Formula, Space group, Functional, Volume [Å³/atom]
Li2CrW2O8, #2, r2SCAN+U, 10
TiNbS2, #44, DFT (PBEsol), 15
Sr2NiO3, #71, r2SCAN meta-GGA, 14
MgNi3O6, #65, r2SCAN meta-GGA, 9
HfSn3O8, #65, r2SCAN meta-GGA, 12
Rb4Pt3S5, #148, r2SCAN meta-GGA, 28
CrSiS3, #162, r2SCAN+rVV10, 19
HfNb5Mo6, P-3m1, r2SCAN meta-GGA, 17
CeTiO4, I41/amd, r2SCAN+U, 14
BiNb5O4, P4/mmm, r2SCAN meta-GGA, 15
ScNb3O6, #189, r2SCANh, 12
Tl3Ni4InO14, #166, r2SCAN+U, 10